Simulation summary

h-boron nitride [P6_3/mmc], pair made of a C dopant on a B site and a N antisite on the B site, at the measured lattice, charge -1, C1 symmetry, atom: the defect's N, with 2 N as neighbours; r²SCAN (remark: the structure may be metastable in r2SCAN); ∠N–N–N 110 deg
Ru interstitial in a-CaMgSi2O6, charge +1, Fermi level at mid-gap, mean over cells' lowest sites; r²SCAN (remark: not checked against measurements; a learned potential made the glass); solution energy with bulk ruthenium as the reference state 3.60 eV; incorporation energy relative to an isolated Ru atom -2.67 eV
amorphous gallium zinc oxide with an atomic Ga:Zn ratio of 5:1, Ga atom (bonded to 4 O; 3.91 Å from the defect) at an O vacancy (charge +2; the missing O was bonded to 3 Ga; nearest metals Ga at 1.9 Å, Ga at 2.8 Å, Ga at 2.9 Å, Ga at 3.1 Å and Ga at 3.6 Å); r²SCAN (remark: such values missed their lab check; a learned potential made the glass; includes a lasting rearrangement of the glass); C_Q (e²qQ/h) of ⁷¹Ga 18.6 MHz; asymmetry ηQ of the quadrupole coupling tensor 0.43
entrance-channel complex of the gas-phase In(C2H5)2(CH3) + Zn(C2H5)2 → In(C2H5)3 + Zn(C2H5)(CH3) exchange reaction, singlet; ωB97M-V//ωB97X-D3(BJ) (remark: not checked against measurements); enthalpy relative to the separated reactants at 298 K -31.9 kJ/mol
rearranged, initially bare β-Si3N4(0001) with 2.7 N/nm² each replaced by 3 Br, 1.50 nm² cell; r²SCAN+rVV10 (remark: a rebuilt layer, which a real surface needn't reach; from a provisional projection); mean ICOHP in the unmodified structure for the back bonds to N that remain intact when surface Si binds 3 added Br and is lifted -8.60 eV; ⟨ICOHP⟩ of intact Si–N back bonds after modification (lifted surface Si carrying 3 added Br) -7.97 eV
elementary step Rh(acac)(CO)2* → Rh(CH3C(O)CHC(CH2)O)(CO)2* + H* on Zn-precovered Rh(111) (15.9 Zn/nm²), 1.57 nm² cell, acac: acetylacetonate; RPBE//rev-vdW-DF2 (remark: the reactant is unbound in this method, so this means little); reaction barrier measured from the adsorbed reactant 2.04 eV
Ni on W's site beside a vacancy of S in free-standing monolayer 2H-WS2; HSE (remark: not checked against measurements); E_bind (positive means attraction) for neutral defects 1.89 eV
gas-phase abstraction Ni(EtCp)2 + CH3 → Ni(cyclo[C(CHCH3)CHCHCHCH])(EtCp) + CH4; ωB97X-D3(BJ); Ni Hirshfeld charge (first product) 0.18 e; d(C–H) of the new bond in the second product 1.10 angstrom; Mayer bond order of the new C-H bond in the second product 1.00; Hirshfeld charge of the carbon atom in the second product -0.17 e
atomic Br adsorbed on Al-terminated γ-TiAl(110) precovered with 7.3 Br per nm², 1.37 nm² cell; rev-vdW-DF2 (remark: the surface itself rearranges; an adsorbed state may be short-lived; the layer has a lower arrangement that the search missed; may include a further rebuilding of the surface); shortest interfacial Br–Al bond, adsorbate Br to surface Al 2.32 angstrom
amorphous indium gallium oxide with an atomic In:Ga ratio of 3:1, O atom (bonded to 3 In; 2.74 Å from the defect) at an O vacancy holding one H (charge +1; as H on metal; the missing O was bonded to 3 In; nearest metals In at 2.2 Å, In at 2.5 Å, In at 2.6 Å, In at 2.8 Å and Ga at 3.0 Å); LAK on r²SCAN geometries (remark: such values missed their lab check; a learned potential made the glass); ¹⁷O quadrupolar coupling constant C_Q 5.16 MHz
a single Sb adatom at a close-packed step of W(110); transition-state theory on RPBE with r²SCAN+rVV10's prefactor (remark: the same calculation in r2SCAN+rVV10 missed its lab check on barriers); k_edge per path for hopping along the step foot (T = 25 °C) 22000 s⁻¹; k_edge per path for hopping along the step foot (T = 100 °C) 870000 s⁻¹; k_edge per path for hopping along the step foot (T = 250 °C) 5.7e+07 s⁻¹; k_edge per path for hopping along the step foot (T = 400 °C) 5.8e+08 s⁻¹
formation of 2 OH_ads from H2O2_ads on the Ir(111) surface initially covered with 1.9 × 10¹⁴ Cp per cm², 1.61 nm² cell; harmonic transition-state theory on rev-vdW-DF2 (remark: this method missed its lab check on clean surfaces' barriers; the layer has a lower arrangement that the search missed; any barrier to entering the layer is left out); log10 of the reactive sticking coefficient at 300 °C, neglecting site blocking by the layer 0.0